Computed values

Formula	Space group	Case	Functional	Remark	Result
solid Fe(C14H15)(C5Me5) (C14H15 has SMILES Cc1c2c(c(C)[c-]3cccc13)CCC2)	-	molecular solid, P-1, 2 f.u. per primitive cell	rev-vdW-DF2	this method missed its lab check on differences between like compounds	change in zero-point energy on sublimation -3.4 kJ/mol
a-InZnO (In:Zn = 1:5)	-	Zn atom (bonded to 4 O; 2.64 Å from the defect) at an O vacancy holding one H (charge -1; as H on metal; the missing O was bonded to 4 Zn; nearest metals Zn at 1.7 Å, Zn at 1.8 Å, Zn at 1.9 Å, Zn at 2.1 Å and Zn at 3.2 Å)	HSE06 on r2SCAN geometries	such values missed their lab check; a learned potential made the glass; it may ionize in a larger cell; metals trap two of the electrons, and in HSE06 such forms are almost never as stable as charge +1	quadrupole coupling C_Q of ⁶⁷Zn 17.3 MHz
vacant O site near the boundary between non-crystalline HfO2 and non-crystalline In2O3	-	z = 5.4 Å into a-HfO2 (z = 0 at interface 1), bonding neighbors: 2 Hf	HSE	one site in one model; shallow levels aren't counted; a nearby site is lower; a lower state of another sort isn't counted; a lower structure may be missing	stable charge across the gap of amorphous In2O3 2 e
hydrogenated amorphous SiCN with 21 atomic percent hydrogen (simulated as Si46N32C26H28)	-	reaction Si-H + H2 → Si-H + H2 of one molecule with one Si-H bond, H bound to 1 Si is displaced from Si with 1 H and 3 N ligands, at a single representative 1.46 Å bond	transition-state theory on r2SCAN+rVV10	not checked against measurements; the glass is a bond-switching model; other bonds change too; this glass's gap and easiest reactions may be those of defects; may be several orders of magnitude too high; no tunnelling or back reaction	log10 of the rate constant in s⁻¹ (once the molecule is beside the bond, 25 °C) -27.2; log10 of the rate per bond in s⁻¹ (in equilibrium with the gas at 1 bar, 25 °C) -35.5
H3O⁺-mediated In–N bond hydrolysis in InF2(H2O)–NHIn(OH)2(H2O) (InN cluster model) in aqueous solution	-	extra explicit H2O: 3, etchant: 1 mol/L, reaction type: hydrolysis	PBE0-D3(BJ)/SMD//B3LYP-D4	this method missed its lab check; includes the metal's uptake of water; the metal may hold too few waters; forms with a further bridge, which can be much lower, were left out	Gibbs energy of the reactant complex relative to the separated reactants (25 °C) -64.4 kJ/mol; Gibbs energy of the transition state relative to the separated reactants (In-N breaks and H transfer, 25 °C) 14.2 kJ/mol; Gibbs energy of the product complex relative to the separated reactants (25 °C) -62.9 kJ/mol
Mo(CO)6 on unpassivated AlN(10-10)	-	molecular adsorbate, areal density 1.08 nm⁻²	HSE06-D3//r2SCAN+rVV10	not checked against measurements; a bond of the surface opens	adsorption energy (negative if bound) -4.01 eV
amorphous HfO2 with 6.7 OH per nm²	-	band of the O-H stretch of hydrogen-bonded OH bonded to two Hf (one mode per cell) at the reacting site before the step O-H* + MoO2Cl2 → O-MoO2Cl* + HCl, 1.2 nm² cell	rev-vdW-DF2	such values missed their lab check in r2SCAN+rVV10; one small patch, and a learned potential made the glass	harmonic wavenumber 3329 cm-1
4H-SiC	P63mc	vacancy of Si next to interstitial H, on the hexagonal site of Si, net spin 1 μB at charge 0 and 2 μB at charge -1	HSE06 + one-dimensional multiphonon theory	may be a broken-symmetry spin state; the spin is unsure; other routes probably dominate; such values missed their lab check badly, and real capture can be far faster	direct multiphonon capture cross-section at 300 K (electron capture at charge 0) 1.1e-24 cm²; direct multiphonon capture cross-section at 450 K (electron capture at charge 0) 3.2e-24 cm²; direct multiphonon capture coefficient at 300 K (electron capture at charge 0) 2.1e-17 cm³/s; direct multiphonon capture cross-section at 300 K (hole capture at charge -1) 3.2e-20 cm²; direct multiphonon capture cross-section at 150 K (hole capture at charge -1) 3.4e-20 cm²; direct multiphonon capture cross-section at 450 K (hole capture at charge -1) 5.8e-20 cm²
HBr adsorbed on the bare (110) facet of Nb	-	molecular adsorbate, areal density 0.81 nm⁻²	RPBE	at best metastable, as a reacted form is lower in r2SCAN+rVV10	shortest bond from adsorbate Br to surface Nb 2.99 Å
Ti(OiPr)4 adsorbed on Si0.5Ge0.5(100)-(2×1), with one Cl on each dimer atom	-	molecular adsorbate, areal density 0.41 nm⁻²	r2SCAN+rVV10	one random arrangement of the alloy; at best metastable, as a reacted form is lower in r2SCAN+rVV10	net Bader charge on the adsorbate 0.01 e; vacuum level shift on adsorption -0.29 eV
SiH4(ads) on TiSi2(111) (C54 phase, Si-terminated, precovered with C6H6 at 1.7 × 10¹⁴ cm⁻²)	-	1.82 nm² of surface per periodic cell	rev-vdW-DF2	a pose with a barely broken bond is lower; an adsorbed state may be short-lived	net Bader charge on the adsorbate -0.02 e; work function change on adsorption 0.02 eV; highest harmonic wavenumber of the adsorbate 2171 cm-1
initially bare diamond(100), with symmetric dimers (2×1), after adsorbing 4.0 HCl per nm²	-	reaction HCl(g) → HCl(surface, split or whole), simulation cell with a 1.01 nm² cross-section parallel to the surface	RPBE//r2SCAN+rVV10	r2SCAN+rVV10 missed its lab check on metals; r2SCAN+rVV10's magnetism here may be an artefact	mean reaction energy (from zero up to this coverage) -2.73 eV; mean reaction energy (from 1.0 per nm² up to this coverage) -2.74 eV
the reaction Sc(N(CH3)2)3(g) + SiH3Cl(g) → ScSi(s) + 3 CH3NCH2(g) + 5/2 H2(g) + HCl(g)	-	-	optB88-vdW//rev-vdW-DF2	this method missed its lab check, putting depositions too far uphill	electronic reaction energy 3.57 eV; reaction free energy with each gas at 1 bar (200 °C) 0.25 eV; reaction free energy with each gas at 1 bar (300 °C) -0.33 eV; reaction free energy with each gas at 1 bar (400 °C) -0.92 eV
N on O's site with added H near the interface of amorphous SiO2 on amorphous InGaZnO4	-	1.3 Å into the amorphous InGaZnO4 from interface 1	TASK	one site in one model; shallow levels aren't counted; the passivant doesn't stay bonded at the defect; includes a wider rearrangement of the stack; a more oxidized form may be more stable	stable charge with the Fermi level at the VBM of amorphous InGaZnO4 6 e; stable charge with the Fermi level at the CBM of amorphous InGaZnO4 0.00 e
Zr at the Σ13 (431)[-111] symmetric tilt grain boundary in bcc Mo	-	substituting for Mo 3.5 Å from the boundary plane, one solute atom per 1.01 nm²	r²SCAN	this method missed its lab check	segregation energy from a substitutional site in bulk Mo (negative if bound) 0.06 eV
chlorinated alpha-Al2O3 (0001) with 5.1 terminal Cl per nm² plus 5.1 bridging OH per nm²	-	C atom (in C4H12NSi; bonded to 2 H, N and C; one of 2 alike) of the adsorbed product of the step O-H* + SiH2(NEt2)2 → O-SiH2(NEt2)* + HNEt2, adsorption density 0.73 nm⁻²	r2SCAN ΔSCF on r2SCAN+rVV10 geometries	not checked against measurements; the product may have lower forms	core-level C 1s binding-energy shift (relative to C bonded to 2 H, N and C in gaseous SiH2(NEt2)2) 0.60 eV; initial-state part of the C 1s shift (relative to C bonded to 2 H, N and C in gaseous SiH2(NEt2)2) 1.67 eV; final-state (screening) part of the C 1s shift (relative to C bonded to 2 H, N and C in gaseous SiH2(NEt2)2) -1.07 eV